DFT results

PET-OMat-S (machine-learned potential) gives SnGe<sub>2</sub>C<sub>3</sub>Si<sub>2</sub> (P1, triclinic) (+2.4% biaxial strain in the (001) plane, other dimensions held) an elastic strain energy of 15.55 meV per atom and an average in-plane normal stress (+ tensile, − compressive) of 6.748 GPa.